DFT-r2SCAN run on NbTaN2 (P-3m1, No. 164) finished: atomic volume = 10.7 Å³ per atom
r2SCAN+rVV10 run on MgErRbBr6 (P312, No. 149) finished: atomic volume = 37.5 Å³ per atom